DFT results

formula; space group; case; functional; remark; result
CsRbO6Cl2; R3m; neutral V_Cl center (site 2 of 2), 30 atoms per supercell; DFT (r2SCAN); -; "net magnetic moment of the simulation cell (spin only) 1 Bohr magnetons; maximum site-projected spin moment 0.367 Bohr magnetons"
IGZO (InGaZnO4); R3m; N_O center (next to 3 In and 1 Zn), 6.25% N doping; DFT-PBEsol; -; "net magnetic moment of the simulation cell (spin only) 0.999 Bohr magnetons; maximum site-projected spin moment 0.367 Bohr magnetons"
BiSb3Te6; -; neutral Sb_Te center (site 3 of 6) in a sheet, 20 atoms per supercell; DFT (LDA); doubtful; "net magnetic moment of the simulation cell (spin only) 0.000 Bohr magnetons; maximum site-projected spin moment 0.000 Bohr magnetons"
K3ClI2; C2/m; neutral V_Cl center, (11-20) biaxial strain ε = +2.4% (indexed on the ordered crystal's axes), 24 atoms per cell; DFT-PBEsol; -; "net magnetic moment of the simulation cell (spin only) 1 Bohr magnetons; maximum site-projected spin moment 0.016 Bohr magnetons"
cadmium(II) chloride (CdCl2); -; Se_Cl center in a sheet, 1 of 24 replaced; DFT (LDA); -; "net magnetic moment of the simulation cell (spin only) 1 Bohr magnetons; maximum site-projected spin moment 0.718 Bohr magnetons"
Ga2TeSe; P63mc; Sb substituting for Se, 1 in 8; revPBE+D3(BJ); doubtful: the moment doesn't fit the electron count, so bands are partly filled on this k-mesh; "net magnetic moment of the simulation cell (spin only) 0.555 Bohr magnetons; maximum site-projected spin moment 0.049 Bohr magnetons"
ScIn2GaO6; R3; Pb_Ga center, 1 of 4 replaced; DFT (r2SCAN); doubtful; net magnetic moment of the simulation cell (spin only) 0.926 Bohr magnetons
ordered PbS0.5Se0.5; P4/mmm; neutral Se_Pb center (next to 4 S and 2 Se), 32 atoms per supercell; DFT-PBEsol; doubtful: the moment doesn't fit the electron count, so bands are partly filled on this k-mesh; "net magnetic moment of the simulation cell (spin only) 0.808 Bohr magnetons; maximum site-projected spin moment 0.260 Bohr magnetons"
barium calcium tungstate (Ba2CaWO6); I4/m; K_Ba center, 1 of 6 replaced; DFT-PBE; doubtful: the moment doesn't fit the electron count, so bands are partly filled on this k-mesh; "net magnetic moment of the simulation cell (spin only) 0.791 Bohr magnetons; maximum site-projected spin moment 0.099 Bohr magnetons"
ZnIn2S4; P63mc; Fe substituting for Zn, 1 in 6; r2SCAN+rVV10; doubtful: the moment doesn't fit the electron count, so bands are partly filled on this k-mesh; "net magnetic moment of the simulation cell (spin only) 4.13 Bohr magnetons; maximum site-projected spin moment 3.456 Bohr magnetons"
MnZn5O6; P3m1; Ga substituting for Zn (site 4 of 5), 20% Ga; HSEsol; -; "net magnetic moment of the simulation cell (spin only) 5.136 Bohr magnetons; maximum site-projected spin moment 4.526 Bohr magnetons"
In2CS; R3m; Hg_In center (3-fold site), 7.14% Hg doping; vdW-DF; doubtful; "net magnetic moment of the simulation cell (spin only) 0.000 Bohr magnetons; maximum site-projected spin moment 0.000 Bohr magnetons"
Sn2SiGe3; P3m1; In_Sn center (next to 4 Sn), 1 of 12 replaced; DFT-PBE; doubtful; "net magnetic moment of the simulation cell (spin only) 0.365 Bohr magnetons; maximum site-projected spin moment 0.022 Bohr magnetons"
SrH4O3; Pmc21; Y_Sr center, 1 of 4 replaced; PBE+D3(BJ); doubtful; "net magnetic moment of the simulation cell (spin only) 0.469 Bohr magnetons; maximum site-projected spin moment 0.017 Bohr magnetons"
Cu2AlGaSe4; I-4; Bi substituting for Se, 1 in 16; DFT-PBE; doubtful; "net magnetic moment of the simulation cell (spin only) 0.107 Bohr magnetons; maximum site-projected spin moment 0.016 Bohr magnetons"
Hf2S3Se; P3m1; Sb substituting for S (site 1 of 3), 1 in 12; hybrid DFT (HSE06); doubtful; "net magnetic moment of the simulation cell (spin only) 0.000 Bohr magnetons; maximum site-projected spin moment 0.000 Bohr magnetons"
Ni6GaSi; P4/mmm; Pt_Ni center (next to 8 Ni and 4 Si), 8.33% Pt doping; DFT-PBEsol; -; "net magnetic moment of the simulation cell (spin only) 1.214 Bohr magnetons; maximum site-projected spin moment 0.119 Bohr magnetons"
Be8SbTe7; Fmm2; short dopant–dopant distance; DFT-PBEsol; doubtful; "net magnetic moment of the simulation cell (spin only) 0.147 Bohr magnetons; maximum site-projected spin moment 0.019 Bohr magnetons; pairwise interaction energy ΔE_int (positive = repulsive) -0.067 eV"
SnGe3Si8; P3m1; neutral V_Ge center (site 2 of 3), 36 atoms per supercell; optB88-vdW; doubtful; "net magnetic moment of the simulation cell (spin only) 0.223 Bohr magnetons; maximum site-projected spin moment 0.040 Bohr magnetons"
Si9Ge3N16; P1; neutral N vacancy (site 6 of 16), 28-atom cell; DFT (LDA); doubtful; "net magnetic moment of the simulation cell (spin only) 0.490 Bohr magnetons; maximum site-projected spin moment 0.071 Bohr magnetons"
Sb2SeTe2; -; P_Se center in a sheet, 25% P doping; TPSS; doubtful; "net magnetic moment of the simulation cell (spin only) 0.001 Bohr magnetons; maximum site-projected spin moment 0.000 Bohr magnetons"
ordered Ge0.875Si0.125; P3m1; P_Si center, 1 of 4 replaced; DFT-PBEsol; doubtful; "net magnetic moment of the simulation cell (spin only) 0.320 Bohr magnetons; maximum site-projected spin moment 0.022 Bohr magnetons"
GeSi2N4; P21/m; Se_N center (site 3 of 4), 1 of 16 replaced; mBJ; -; "net magnetic moment of the simulation cell (spin only) 1 Bohr magnetons; maximum site-projected spin moment 0.312 Bohr magnetons"
orthorhombic Cs2PtCl3F3; Fmm2; neutral chlorine antisite on the platinum site, 36-atom simulation cell; DFT (r2SCAN); -; net magnetic moment of the simulation cell (spin only) 1 Bohr magnetons
ordered GaP0.75As0.25; P3m1; Ge_As center, 1 of 4 replaced; DFT-PBE; doubtful: the moment doesn't fit the electron count, so bands are partly filled on this k-mesh; "net magnetic moment of the simulation cell (spin only) 0.556 Bohr magnetons; maximum site-projected spin moment 0.103 Bohr magnetons"
TiSSe; -; Fe_Ti center in a sheet, 8.33% Fe doping; DFT-PBEsol; -; "net magnetic moment of the simulation cell (spin only) 2 Bohr magnetons; maximum site-projected spin moment 1.366 Bohr magnetons"
MgHgZn3S5; Cm; neutral V_Zn center (site 2 of 3), 30 atoms per supercell; vdW-DF-C09; doubtful: the moment doesn't fit the electron count, so bands are partly filled on this k-mesh; "net magnetic moment of the simulation cell (spin only) 1.571 Bohr magnetons; maximum site-projected spin moment 0.345 Bohr magnetons"
Janus SnSSe; -; As_Se center, 16.7% As doping; r2SCAN+rVV10; doubtful: the moment doesn't fit the electron count, so bands are partly filled on this k-mesh; "net magnetic moment of the simulation cell (spin only) 0.744 Bohr magnetons; maximum site-projected spin moment 0.154 Bohr magnetons"
Cs3CuO; P63/mmc; N substituting for O, 1 in 6; WC; doubtful; net magnetic moment of the simulation cell (spin only) 1 Bohr magnetons
Hf2Sn6PS15; C2/m; intermediate pair; DFT-PBE; -; "net magnetic moment of the simulation cell (spin only) 2 Bohr magnetons; maximum site-projected spin moment 0.324 Bohr magnetons; pairwise interaction energy ΔE_int (positive = repulsive) -0.059 eV"
Al2CS; P3m1; Sn substituting for Al (4-fold site), 1 in 18; SCAN; doubtful; net magnetic moment of the simulation cell (spin only) 1 Bohr magnetons
HCdOCl; P63mc; neutral V_H center, 32 atoms per supercell; RPBE; -; "net magnetic moment of the simulation cell (spin only) 1 Bohr magnetons; maximum site-projected spin moment 0.851 Bohr magnetons"